Calculated properties

clean copper (111) surface, ordered monolayer of the carboxylic acid C13H10O2 (R-COOH → RCOO* + ½ H2, R = biphenyl-4-yl), Γ = 3.64 molecules nm⁻², 1/cell by r2SCAN+rVV10 on rev-vdW-DF2 geometries (remark: not checked against measurements) -> reaction energy per molecule relative to the uncoated surface and gas-phase molecules (negative = favorable) -1.44 eV, bare-surface work function Φ<sub>0</sub> 4.95 eV
clean alpha-Al<sub>2</sub>O<sub>3</sub> (0001), ordered monolayer of the carboxylic acid C7H6O2 (R-COOH → RCOO* + H*, R = phenyl, H* on a surface anion), Γ = 2.56 molecules nm⁻², 1/cell by optB88-vdW on rev-vdW-DF2 geometries (remark: not checked against measurements) -> reaction energy per molecule relative to the uncoated surface and gas-phase molecules (negative = favorable) -2.81 eV